First-principles data

When Y4OS3 (Cmmm) is calculated with HSE06 hybrid DFT, the elastic Debye temperature θD is 433.2 K.

We ran GGA-PBEsol on AlPSe4 (I-4) and found that its elastic Debye temperature θD is 207.7 K.